When (cyclopentadienyl)tris(dimethylamido)hafnium adsorbed on a full inhibitor layer of 2,2,6,6-tetramethyl-3,5-heptanedione (enol) (bound by Hthd → C11H19O2* + ½ H2; 1.3 per nm²) on clean Cu(111) (1.48 nm² cell) is calculated with r2SCAN+rVV10 (remark: the inhibitors move aside, over an unknown barrier), the d_min(Hf_molecule–H_inhibitor) is 3.07 Å, the precursor Hf height above the top non-hydrogen atom of the undisturbed layer is 0.7 Å and the Bader charge of the adsorbate is -0.01 e.

We ran r2SCAN+rVV10 on (cyclopentadienyl)tris(dimethylamido)hafnium adsorbed on a full inhibitor layer of hexanethiol (bound by HexSH → C6H13S* + ½ H2; 5.7 per nm²) on clean Ru(0001) (1.57 nm² cell) and found that its d_min(Hf_molecule–H_inhibitor) is 3.41 Å, its precursor Hf height above the top non-hydrogen atom of the undisturbed layer is 4.3 Å and its Bader charge of the adsorbate is 0.01 e.

We ran r2SCAN+rVV10 on tetrakis(dimethylamido)hafnium adsorbed on a full inhibitor layer of pyridine (bound by pyridine → C5H4N* + ½ H2; 4.6 per nm²), less one molecule per cell, on bare Mo(110) (1.54 nm² cell) and found that its d_min(Hf_molecule–H_inhibitor) is 3.19 Å, its precursor Hf height above the top non-hydrogen atom of the undisturbed layer is 3.7 Å and its Bader charge of the adsorbate is 0.01 e.

When HfCl4 adsorbed on a full inhibitor layer of butylphosphonic acid (bound by BuPO3H2 → PC4H10O3* + ½ H2; 5.6 per nm²), less one molecule per cell, on clean TiN(100) surface (1.78 nm² cell) is calculated with r2SCAN+rVV10, the d_min(Hf_molecule–H_inhibitor) is 2.99 Å, the precursor Hf height above the top non-hydrogen atom of the undisturbed layer is 1.3 Å and the Bader charge of the adsorbate is 0.01 e.